- hydrogen interstitial (H_i) in amorphous In-Sn oxide with In:Sn = 9:1, 153-atom model no. 3: r2SCAN + transition-state theory (remark: a learned potential made the glass; the activation energy is too high, to judge by measurements on In-Ga-Zn oxides) E_a(D) of the defect (q = +1, 100–400 °C) 1.25 eV, log10 of the Arrhenius prefactor of the diffusivity in cm²/s for charge +1 between 100 and 400 °C -0.7
- H at an interstitial site in amorphous In-Ga-Zn oxide (In:Ga:Zn = 3:1:1 at. ratio), 168-atom model no. 6: r2SCAN + transition-state theory (remark: a learned potential made the glass; the activation energy is too high, to judge by measurements) E_a(D) of the defect (q = +1, 100–400 °C) 1.35 eV, log10 of the Arrhenius prefactor of the diffusivity in cm²/s for charge +1 between 100 and 400 °C -2.4